Computed values

MgGe2 (P42/mnm, #136)
functional: DFT-LDA
atomic volume: 23.6 Å³/atom

Li2HgSiSeTe3 (P1)
functional: PET-OMAD-S (machine-learned potential)
ΔEf: -0.43 eV/atom

CaC4O4 (calcium squarate) (I41/amd, #141), -1.6% uniaxial strain along [100]
functional: LAK
remark: doubtful
harmonic mean of the directional hole effective masses: 3.083 m_0

WTiS4 (Cm, #8)
functional: HSE06+D3(BJ)
computed bandgap energy: 0.00 eV

RhNi2Cu2Al5 (P4mm, #99), -1% biaxial strain in the (001) plane
functional: HSE12s
computed bandgap energy: 0.00 eV

Ta3Mo4 (I4/mmm, #139)
functional: DFT (PBEsol)
ΔEf: -0.19 eV/atom

LiCdCl3 (C2/m)
functional: ωB97X
computed smallest valence-to-conduction band gap at the same k-point: 9.645 eV

RhCo5 (P-62m, #189)
functional: HSE06 hybrid DFT
remark: doubtful: it relaxed to a cell whose proportions differ from the given one's by over 8%
atomic volume: 12.1 Å³/atom